the gas-phase reaction Ti(iPr)4 → Ti(iPr)3 + iPr
functional: a collision-limit estimate on PBE0-D3(BJ)
remark: not checked against measurements
upper limit of log10 k∞ (k∞ in s⁻¹) at 200 °C: -5.2
upper limit of log10 k∞ (k∞ in s⁻¹) at 300 °C: -0.8
upper limit of log10 k∞ (k∞ in s⁻¹) at 400 °C: 2.3

gas-phase reaction CrO3 → CrO2 + O
functional: a collision-limit estimate on CCSD(T)//PBE0-D3(BJ)
remark: not checked against measurements; a large T1 diagnostic
upper limit of log10 k∞ (k∞ in s⁻¹) at 200 °C: -30.4
upper limit of log10 k∞ (k∞ in s⁻¹) at 300 °C: -22.0
upper limit of log10 k∞ (k∞ in s⁻¹) at 400 °C: -16.0